Computed values

| Formula | Space group | System | experimental value | Theory | Remark | Result |
|---|---|---|---|---|---|---|
| AgFe2InTe4 | I-42m | - | - | r²SCAN+rVV10 | - | calculated band gap E_g 0.2 eV |
| CuZn2AlS4 | I-4, no. 82 | - | - | r²SCAN | - | cell volume per atom 19 Å3/atom |
| Zr5Sn3B | P63/mcm, no. 193 | - | - | r²SCAN+rVV10 | - | ΔE_f -0.8 eV atom⁻¹ |
| TeBr | C2/m | - | - | rev-vdW-DF2 | - | D_calc 5.24 g cm⁻³; energy above the lowest-energy combination of other phases 7 meV atom⁻¹ |
| Mn8Ge | Fmmm | - | - | r²SCAN | - | shear modulus 36 GPa; E 94 GPa |
| Li3P11 | R3, no. 146 | - | - | HSE | - | calculated E_g (direct) 2.63 eV |
| CaAl2As2O7(10-11) surface | R32, no. 155 | - | - | r²SCAN | - | E_surf 0.8 J/m2 |
| barium diselenite | P21/c, no. 14 | - | - | diffusion Monte Carlo on cohesion (with LDA's fixed nodes, against r²SCAN) | - | DMC correction to the cohesive energy -0.12 eV atom⁻¹ |
| Al4SiC4 | Pnma, no. 62 | - | - | diffusion Monte Carlo on cohesion (with LDA's fixed nodes) | - | diffusion Monte Carlo cohesive energy 5.69 eV atom⁻¹ |
| Hf4CN3 | R-3m, no. 166 | - | - | GGA-PBEsol | - | ΔE_f -1.7 eV atom⁻¹ |
| Ba2H3I(10-12) surface | P-3m1, no. 164 | - | - | r²SCAN+rVV10 | - | E_surf 0.5 J/m2 |
| Li3Au2In3 | R3m, no. 160 | - | - | r²SCAN+rVV10 | - | shear modulus 25 GPa; E 66 GPa |
| calcium plumbate | Pbam, no. 55 | - | - | r²SCAN | - | D_calc 6.04 g cm⁻³; energy above the lowest-energy combination of other phases -41 meV atom⁻¹; E_coh 4.98 eV atom⁻¹ |
| MnZrO3 | R3c, no. 161 | - | - | r²SCAN+U | - | maximum local moment m_max 4.17 Bohr magnetons; μ_0M 0.00 T; energy advantage of parallel spin alignment over the best alternative arrangement -28 meV per magnetic atom |
| Co3Si | P63/mmc, no. 194 | non-spin-polarized | - | r²SCAN | - | bulk modulus B_0 276 GPa |
| rubidium calcium bromide | Pnma, no. 62 | - | - | r²SCAN | - | shear modulus 9 GPa; E 22 GPa |
| defect chalcopyrite zinc gallium telluride | - | - | band gap 1.35 eV (defect chalcopyrite, 298 K, structure assignment uncertain) | HSE | - | calculated E_g (direct) 1.99 eV |
| CaFe3Si4O12 | C2, no. 5 | - | - | r²SCAN+U | - | magnetic moment 0.0 μB/atom |
| Cs2P3(011) surface | Fmmm, no. 69 | - | - | r²SCAN | - | E_surf 0.2 J/m2 |
| diphosphorus tetrachloride | P21/c, no. 14 | - | - | HSE | - | calculated band gap E_g 2.9 eV |
| Ca2YMn3O9 | Pnma, no. 62 | - | - | r²SCAN+U | - | D_calc 4.96 g cm⁻³; energy above the lowest-energy combination of other phases -3 meV atom⁻¹; total density of states (TDOS) at E_F 0.13 per eV per atom |
| Mn2Al | I4/mmm, no. 139 | non-spin-polarized | - | r²SCAN | - | D_calc 6.71 g cm⁻³; E_coh 3.33 eV atom⁻¹; total density of states (TDOS) at E_F 0.96 per eV per atom |
| MnCo7 | Fm-3m, no. 225 | - | - | r²SCAN | - | magnetic moment 2.0 μB/atom |
| VNiAs | Pnma | - | - | r²SCAN | - | maximum local moment m_max 1.80 Bohr magnetons; μ_0M 0.00 T; absolute DOS spin polarization at E_F 0.00 %; energy advantage of parallel spin alignment over the best alternative arrangement -71 meV per magnetic atom |
| CaPb3Te4 | R-3m, no. 166 | - | - | r²SCAN+rVV10 | - | cell volume per atom 34 Å3/atom |
| LiAg2Cl3 | P-3m1, no. 164 | - | - | HSE | - | calculated E_g (direct) 3.46 eV; bandgap calculated with spin–orbit coupling (SOC) 3.26 eV |
| Ti3ON3 | Cmcm, no. 63 | - | - | r²SCAN | - | D_calc 4.91 g cm⁻³; energy above the lowest-energy combination of other phases 140 meV atom⁻¹; E_coh 6.46 eV atom⁻¹; total density of states (TDOS) at E_F 0.26 per eV per atom |
| IrSbTe | P213 | - | - | the RPA on a reaction (on r²SCAN's orbitals, with some energies from r²SCAN) | with the correction of another form of a product | ΔE_rxn (RPA) for Sb(s) release 1.02 eV per Sb atom |
| YCr(BO3)2 | R-3, no. 148 | - | - | r²SCAN | - | cell volume per atom 10 Å3/atom |
| AgCd2AlS4 | I-42m, no. 121 | - | - | AMSET (on r²SCAN's bands) | - | μ_n in the cell 173.4 cm²/Vs; hole mobility μ_p in the solar cell 4.0 cm²/Vs |
| CaFeO(AsO4) | C2/c, no. 15 | - | - | r²SCAN+U | - | ΔE_f -2.1 eV atom⁻¹ |
| Fe3Co3Ga2 | Pmmm | - | - | PBEsol+DMFT at 600 K with a fixed double counting | - | magnetic-ion contribution to the states at the poorer edge of the DMFT gap (0 if there is no gap or a wide band sets it) 0.00 %; mean persistent Fe moment (DMFT) 2.01 Bohr magnetons |